DFT results

optB88-vdW//rev-vdW-DF2 predicts that the reaction Ta((CH3)3CN)(N(CH3)2)3(g) + 3 [Al(CH3)2Cl]2(g) → Al3Ta(s) + 3 Al(CH3)Cl2(g) + CH3C(CH2)CH3(g) + 3 CH3NCH2(g) + 5/4 C2H4(g) + HCN(g) + 3/2 H2(g) + 11/2 CH4(g) (remark: this method missed its lab check, putting depositions too far uphill) has an electronic reaction energy of 8.83 eV, a reaction free energy with each gas at 1 bar (200 °C) of 0.08 eV, a reaction free energy with each gas at 1 bar (300 °C) of -1.56 eV and a reaction free energy with each gas at 1 bar (400 °C) of -3.18 eV.
RPBE//rev-vdW-DF2 gives the reaction 3 HfCpCl3(g) + 21/4 N2H4(g) → Hf3N4(s) + 3 CpH(g) + 3/2 H2(g) + 9/4 N2(g) + 9 HCl(g) + 2 NH3(g) (remark: this method missed its lab check, putting depositions too far uphill) an electronic reaction energy of 2.88 eV, a reaction free energy with each gas at 1 bar (200 °C) of -4.55 eV, a reaction free energy with each gas at 1 bar (300 °C) of -5.72 eV and a reaction free energy with each gas at 1 bar (400 °C) of -6.91 eV.
r²SCAN+rVV10//rev-vdW-DF2 predicts that the overall reaction WBr5(g) + (5/2) BH3(g) → W(s) + (5/2) BHBr2(g) + (5/2) H2(g) (remark: this method missed its lab check, putting depositions too far uphill) has an electronic reaction energy of -2.90 eV, a reaction free energy with each gas at 1 bar (200 °C) of -3.85 eV, a reaction free energy with each gas at 1 bar (300 °C) of -4.01 eV and a reaction free energy with each gas at 1 bar (400 °C) of -4.17 eV.
r²SCAN+rVV10//rev-vdW-DF2 predicts that the reaction 3/2 Al(C2H5)3(g) + IrCl(CO)3(g) → IrAl(s) + 1/2 Al(C2H5)Cl2(g) + 2 C2H4(g) + 2 C2H6(g) + 3 CO(g) (remark: this method missed its lab check, putting depositions too far uphill) has an electronic reaction energy of -0.83 eV, a reaction free energy with each gas at 1 bar (200 °C) of -4.11 eV, a reaction free energy with each gas at 1 bar (300 °C) of -4.74 eV and a reaction free energy with each gas at 1 bar (400 °C) of -5.36 eV.
r²SCAN+rVV10//rev-vdW-DF2 gives the reaction Pt(CH3)2(CO)2(g) + 5/3 O3(g) → Pt(s) + 2/3 CO2(g) + 2 CO(g) + 5/3 O2(g) + 4/3 CH4(g) + 1/3 H2O(g) (remark: this method missed its lab check, putting depositions too far uphill) an electronic reaction energy of -6.46 eV, a reaction free energy with each gas at 1 bar (200 °C) of -8.56 eV, a reaction free energy with each gas at 1 bar (300 °C) of -8.98 eV and a reaction free energy with each gas at 1 bar (400 °C) of -9.39 eV.
rev-vdW-DF2 gives the reaction Al(CH3CH(CH2)CH3)3(g) + 1/4 [CuCl]4(g) → Cu(s) + Al(CH3CH(CH2)CH3)2Cl(g) + CH3C(CH2)CH3(g) + 1/2 H2(g) (remark: this method missed its lab check, putting depositions too far uphill) an electronic reaction energy of -0.64 eV, a reaction free energy with each gas at 1 bar (200 °C) of -1.65 eV, a reaction free energy with each gas at 1 bar (300 °C) of -1.83 eV and a reaction free energy with each gas at 1 bar (400 °C) of -2.02 eV.
optB88-vdW//rev-vdW-DF2 gives the reaction Ir(EtCp)(chd)(g) + 3/4 O2(g) → Ir(s) + cyclo[C(CHCH3)CHCHCHCH](g) + C6H6(g) + 3/2 H2O(g) (chd: 1,3-cyclohexadiene) (remark: this method missed its lab check, putting depositions too far uphill) an electronic reaction energy of -3.28 eV, a reaction free energy with each gas at 1 bar (200 °C) of -4.78 eV, a reaction free energy with each gas at 1 bar (300 °C) of -5.08 eV and a reaction free energy with each gas at 1 bar (400 °C) of -5.37 eV.
rev-vdW-DF2 predicts that the reaction Ni(Me-amd)2(g) + 4 (CH3)2NNH2(g) → Ni(s) + 2 C2H2(g) + 12 HCN(g) + 17 H2(g) (Me-amd: N,N'-dimethylacetamidinate) (remark: this method missed its lab check, putting depositions too far uphill) has an electronic reaction energy of 23.53 eV, a reaction free energy with each gas at 1 bar (200 °C) of 1.67 eV, a reaction free energy with each gas at 1 bar (300 °C) of -1.93 eV and a reaction free energy with each gas at 1 bar (400 °C) of -5.57 eV.
rev-vdW-DF2 predicts that the reaction TiF4(g) + 2 Si2Cl6(g) + 6 H2(g) → TiSi2(s) + 2 SiF2(g) + 12 HCl(g) (remark: this method missed its lab check, putting depositions too far uphill) has an electronic reaction energy of 10.92 eV, a reaction free energy with each gas at 1 bar (200 °C) of 7.04 eV, a reaction free energy with each gas at 1 bar (300 °C) of 6.26 eV and a reaction free energy with each gas at 1 bar (400 °C) of 5.49 eV.
RPBE//rev-vdW-DF2 gives the reaction Co(tmeda)Cl2(g) + 2 SiH(CH3)3(g) → Co(s) + tmeda(g) + 2 SiCl(CH3)3(g) + H2(g) (tmeda: tetramethylethylenediamine) (remark: this method missed its lab check, putting depositions too far uphill) an electronic reaction energy of -1.29 eV, a reaction free energy with each gas at 1 bar (200 °C) of -1.94 eV, a reaction free energy with each gas at 1 bar (300 °C) of -2.05 eV and a reaction free energy with each gas at 1 bar (400 °C) of -2.16 eV.
rev-vdW-DF2 predicts that the reaction [RhCl(CO)2]2(g) → 2 Rh(s) + 2 C(s) + 2 CO2(g) + Cl2(g) (remark: this method missed its lab check, putting depositions too far uphill) has an electronic reaction energy of -0.03 eV, a reaction free energy with each gas at 1 bar (200 °C) of -0.90 eV, a reaction free energy with each gas at 1 bar (300 °C) of -1.07 eV and a reaction free energy with each gas at 1 bar (400 °C) of -1.24 eV.
r²SCAN+rVV10//rev-vdW-DF2 predicts that the reaction NiCp(NO)(g) + Al(CH3)3(g) → NiAl(s) + CpH(g) + CO(g) + 1/2 N2(g) + 2 CH4(g) (remark: this method missed its lab check, putting depositions too far uphill) has an electronic reaction energy of -3.08 eV, a reaction free energy with each gas at 1 bar (200 °C) of -4.52 eV, a reaction free energy with each gas at 1 bar (300 °C) of -4.80 eV and a reaction free energy with each gas at 1 bar (400 °C) of -5.07 eV.
RPBE//rev-vdW-DF2 gives the reaction Ti(CH3CH(CH3)O)4(g) + 3 [Al(CH3)2Cl]2(g) → Al3Ti(s) + 3 Al(CH3)Cl2(g) + 4 CH3CHCH2(g) + 5/3 CH3CCH(g) + 4 CO(g) + 73/6 H2(g) (remark: this method missed its lab check, putting depositions too far uphill) an electronic reaction energy of 20.02 eV, a reaction free energy with each gas at 1 bar (200 °C) of 3.70 eV, a reaction free energy with each gas at 1 bar (300 °C) of 0.91 eV and a reaction free energy with each gas at 1 bar (400 °C) of -1.89 eV.
optB88-vdW//rev-vdW-DF2 gives the reaction MoCp2Cl2(g) + 5/4 H2O(g) → Mo(s) + 7/4 CpH(g) + 5/4 CO(g) + 2 HCl(g) (remark: this method missed its lab check, putting depositions too far uphill) an electronic reaction energy of 3.13 eV, a reaction free energy with each gas at 1 bar (200 °C) of 0.65 eV, a reaction free energy with each gas at 1 bar (300 °C) of 0.21 eV and a reaction free energy with each gas at 1 bar (400 °C) of -0.22 eV.
RPBE//rev-vdW-DF2 predicts that the reaction 3/2 ZrSi2(s) + Si2Cl6(g) → 5 Si(s) + 3/2 ZrCl4(g) (remark: this method missed its lab check, putting depositions too far uphill) has an electronic reaction energy of -1.40 eV, a reaction free energy with each gas at 1 bar (200 °C) of -1.86 eV, a reaction free energy with each gas at 1 bar (300 °C) of -1.95 eV and a reaction free energy with each gas at 1 bar (400 °C) of -2.04 eV.
RPBE//rev-vdW-DF2 predicts that the net deposition reaction 5 Ti(CH3CH(CH3)O)4(gas) + 3 SiH3N(CH3)2(gas) = Ti5Si3(solid) + 20 CH3C(CH3)O(gas) + 3 CH3NCH2(gas) + 16 H2(gas) (remark: this method missed its lab check, putting depositions too far uphill) has an electronic reaction energy of 27.31 eV, a reaction free energy with each gas at 1 bar (200 °C) of 0.92 eV, a reaction free energy with each gas at 1 bar (300 °C) of -3.70 eV and a reaction free energy with each gas at 1 bar (400 °C) of -8.33 eV.
r²SCAN+rVV10//rev-vdW-DF2 gives the reaction Sc(Me-amd)Cp2(g) + 27/5 Al(CH3CH(CH2)CH3)3(g) → Al3Sc(s) + 12/5 AlCp(g) + 81/5 CH3C(CH2)CH3(g) + 2 HCN(g) + 53/5 H2(g) (Me-amd: N,N'-dimethylacetamidinate) (remark: this method missed its lab check, putting depositions too far uphill) an electronic reaction energy of 22.11 eV, a reaction free energy with each gas at 1 bar (200 °C) of 1.83 eV, a reaction free energy with each gas at 1 bar (300 °C) of -1.74 eV and a reaction free energy with each gas at 1 bar (400 °C) of -5.32 eV.
RPBE//rev-vdW-DF2 predicts that the reaction Ru(C2H5)Cp(CO)2(g) + 5/2 HCHO(g) → Ru(s) + 7/2 C2H2(g) + 9/2 CO(g) + 4 H2(g) (remark: this method missed its lab check, putting depositions too far uphill) has an electronic reaction energy of 10.08 eV, a reaction free energy with each gas at 1 bar (200 °C) of 3.13 eV, a reaction free energy with each gas at 1 bar (300 °C) of 1.92 eV and a reaction free energy with each gas at 1 bar (400 °C) of 0.70 eV.
rev-vdW-DF2 predicts that the reaction 2 Mo(N(CH3)2)4(g) + 8/3 (CH3)3CNH2(g) → Mo2N(s) + 8/3 CH3C(CH2)CH3(g) + 8 HN(CH3)2(g) + 5/6 N2(g) (remark: this method missed its lab check, putting depositions too far uphill) has an electronic reaction energy of -0.31 eV, a reaction free energy with each gas at 1 bar (200 °C) of -5.78 eV, a reaction free energy with each gas at 1 bar (300 °C) of -6.85 eV and a reaction free energy with each gas at 1 bar (400 °C) of -7.91 eV.
RPBE//rev-vdW-DF2 predicts that the reaction Cu(hfac)(vtms)(g) + [AlCl3]2(g) + 2 H2(g) → CuAl(s) + Al(hfac)Cl2(g) + vtms(g) + 4 HCl(g) (hfac: hexafluoroacetylacetonate, vtms: vinyltrimethylsilane, SiC5H12) (remark: this method missed its lab check, putting depositions too far uphill) has an electronic reaction energy of 2.53 eV, a reaction free energy with each gas at 1 bar (200 °C) of 0.98 eV, a reaction free energy with each gas at 1 bar (300 °C) of 0.67 eV and a reaction free energy with each gas at 1 bar (400 °C) of 0.37 eV.
optB88-vdW//rev-vdW-DF2 predicts that the reaction 7 Al(CH3CH(CH2)CH3)3(g) + ZrBr4(g) → ZrAl3(s) + 4 Al(CH3CH(CH2)CH3)2Br(g) + 13 CH3C(CH2)CH3(g) + 13/2 H2(g) (remark: this method missed its lab check, putting depositions too far uphill) has an electronic reaction energy of 8.39 eV, a reaction free energy with each gas at 1 bar (200 °C) of -4.45 eV, a reaction free energy with each gas at 1 bar (300 °C) of -6.74 eV and a reaction free energy with each gas at 1 bar (400 °C) of -9.04 eV.
RPBE//rev-vdW-DF2 gives the reaction Mo2N(s) + MoCl4(g) → 2 MoCl2(s) + MoN(s) (remark: this method missed its lab check, putting depositions too far uphill) an electronic reaction energy of -1.10 eV, a reaction free energy with each gas at 1 bar (200 °C) of 0.18 eV, a reaction free energy with each gas at 1 bar (300 °C) of 0.43 eV and a reaction free energy with each gas at 1 bar (400 °C) of 0.68 eV.